SevenNet-0 (machine-learned potential) gives TlZnYC<sub>2</sub> in P-4m2 (remark: without LO-TO splitting) a highest zone-center phonon of 487 cm-1.
MACE-MPA-0 (machine-learned potential) gives CoAg2Cu2 in R3m (remark: without LO-TO splitting) a highest zone-center phonon of 211 cm-1.
DFT-r2SCAN gives Hg<sub>2</sub>CdSeTe<sub>2</sub> in P3m1 (remark: without LO-TO splitting) a highest zone-center phonon of 157 cm-1.
PET-MAD-S 1.6 (machine-learned potential) gives Pd<sub>2</sub>LaGe<sub>2</sub> in I4/mmm (remark: without LO-TO splitting) a highest zone-center phonon of 208 cm-1.